formula & symmetry & system & method & remark & result \\
\hline
polar o-phase (Pca21) HfO$_{2}$ (011) film with 6 layers of metal ions and vacuum on both sides & - & polar direction c, 37 Å² surface cell with 1 H⁺ attached to the negative face and 1 OH⁻ to the positive face & LDA on r²SCAN+rVV10 geometries & not checked against measurements; the bare film is only metastable & adsorption energy ΔE$_{ads}$ of H$_{2}$O on the bare slab, normalized per pair of surface charges added (negative if stabilizing) -3.612 eV \\
m-ZrO$_{2}$ & - & Pt incorporated on the Zr sublattice, overall spin moment 2 μB when the defect charge is +2, 1 μB when it is +1 & HISS & the same atoms are lower as another defect; the host itself traps this carrier about as well; this method missed its lab check & transition level ε(+2/+1) measured from the VBM 0.58 eV; transition level ε(+2/+1) measured down from the CBM 5.55 eV \\
Hf diffusion along the coincidence interface of Cu(111) with Ti-terminated TiN(111) & - & matched at 4:3 surface cells, rotated by 30°, TiN strained by -2.4% and -2.4% & RPBE & the same calculation in r2SCAN missed its lab check; an idealized interface & segregation energy from the energetically most favorable site in bulk copper (negative if exothermic) -0.13 eV \\
monoclinic (P21/c) Hf0.75Zr0.25O2 with Mg on 3.12% of the cation sites and compensating vacancies on 1.56% of the O sites & - & stress-free, one quasi-random Hf23Zr8MgO63 cell & r²SCAN+rVV10 & - & effective coordination number (ECN) of O 3.4; average bond length of O 2.127 Å \\
β-Ga$_{2}$O$_{3}$ & C2/m & vacancy–Li complex (V$_\text{O}$–Li$_\text{Ga}$), Ga site: 4-fold O coordination, mean distance 1.84 Å, O site: 3-fold Ga coordination, mean distance 1.91 Å, net moment 2 μB (q = +2) and 1 μB (q = +1) & r²SCAN & one charge would lose its carrier to a band; from an extrapolated curve; such values missed their lab check & structural relaxation energy of the q = +2 state from the atomic positions of the q = +1 state 0.68 eV; mean number of phonons emitted (Huang–Rhys factor) on relaxing in charge state +2 from the charge +1 geometry 16 \\
anatase (TiO$_{2}$) & - & Cr incorporated on the Ti sublattice, charge 0, spin 1, about C2v symmetry, nucleus: O with 3 Ti at 1.93 to 1.98 Å, 3.8 Å from the atom with the most spin, mean of 4 alike & HSE & - & ¹⁷O principal hyperfine coupling constant (smallest in magnitude) -0.02 MHz; ¹⁷O HFC principal value A$_{ii}$ (second largest in magnitude) 0.27 MHz; ¹⁷O principal hyperfine coupling constant (largest in magnitude) 0.73 MHz; core contribution to the ¹⁷O Fermi contact term -0.20 MHz \\
NF3 adsorbed on fluorinated bixbyite Y2O3(111), with 3.1 bridging F per nm² & - & coverage 0.52 per nm², intact & r²SCAN+rVV10 & at best metastable, as a reacted form is lower in r2SCAN+rVV10 & shortest bond from adsorbate N to surface Y 2.97 Å; shortest bond from adsorbate F to surface Y 2.83 Å; maximum change in F–N bond length upon adsorption -0.031 Å \\
surface step Mo(CO)₆* + O* → Mo(CO)₅* + CO₂* on an Mo(321) slab carrying 10.8 preadsorbed O atoms per nm² & - & lateral cell area: 1.67 nm² & rev-vdW-DF2 & this method missed its lab check on clean surfaces' barriers; an adsorbed state may be short-lived; the barrier may be too high, as the path starts above the reactants' lowest state & activation energy relative to the separately adsorbed reactants 3.57 eV \\